[r²SCAN] LiBr (lithium bromide) in P6₃/mmc, hexagonal: transverse speed of sound in a polycrystal = 2.201 km/s, elastic Debye temperature = 265.0 K; vs measured: LiBr (Fm-3m): Debye temperature = 245 K; LiBr (rock salt, Fm-3m): transverse speed of sound = 2.059 km/s (300 K, Hill average of single-crystal elastic constants, ultrasonic pulse)
[r²SCAN] Co2GaAl in P4/mmm, +1% uniaxial strain along [110]: density of states within about 0.2 eV of the Fermi level = 0.459 states/eV per atom, mean Fermi velocity = 2.477 10⁵ m/s